Computed values

formula & system & method & remark & EA [eV] \\
\hline
SnGaSbTe$_{4}$ & freestanding sheet & DFT (PBE) & doubtful & 4.7 \\